Simulation summary

DFT (PBEsol) run on orthorhombic AgV2S4 (Imm2) finished: calculated bandgap = 0.00 eV
DFT (PBEsol) run on L12 Rh3Ta (Pm-3m), rhodium-site manganese, sublattice concentration 1/24 finished: substitution energy = 0.81 eV
r2SCAN meta-GGA run on LaSn, (001) film, about 13 Å thick finished: E_vac − EF = 3.03 eV
M05 run on Au4SiGeO6 (P1) finished: 50th-percentile optical transition energy = 8.667 eV
r2SCAN meta-GGA run on rhombohedral GaTiF6 (R-3), neutral gallium vacancy, 32-atom supercell, elemental reference states (remark: doubtful: the reference from which the result counts may be unsound) finished: formation energy E_f = 1.35 eV
r²SCAN+D3(BJ)-ATM run on VNbO4 (I-4m2) finished: DOS spin polarization near EF = 91.10 %, largest local spin magnetic moment μ_spin = 1.602 Bohr magnetons
DFT (PBEsol) run on trigonal Sn6Cu3AuCo2 (P312), (11-20) surface, 3.5 Å thick film finished: specific surface energy = 1.01 J/m2
HSE06 hybrid DFT run on trigonal PtNi3O8 (P-3m1) (remark: doubtful: it includes the strain energy of another functional's geometry) finished: energy of mixing ΔE_mix (reference states: NiO2 and PtO2, both in space group P-3m1) = 26.55 meV/atom
r²SCAN+D3(BJ) run on trigonal PdSeS (P3m1) finished: volume = 18.4 Å^3/atom
r²SCAN+D3(BJ) run on monoclinic ordered SnS1.5Se0.5 (C2/m), nanosheet, 2-layer finished: ionization energy = 6.53 eV
DFT-LDA run on tetragonal NiCo2W (I-4m2) (remark: doubtful: it includes the strain energy of another functional's geometry) finished: ΔHf = -0.08 eV atom⁻¹
HISS run on WTaC2, (11-20) slab, approximately 7 Å thick, with Nb on the outermost Ta sites finished: calculated bandgap = 0.00 eV